Simulation summary

* Cu2Li3Zn4 (#164): r²SCAN net spin moment 0.00 μB per atom